LDA gives Mg2Sc2AlGaO8 (space group Pm) a mean Ga–neighbor distance (5 nearest neighbors) of 1.909 Å and a mean Al–neighbor distance (5 nearest neighbors) of 1.849 Å.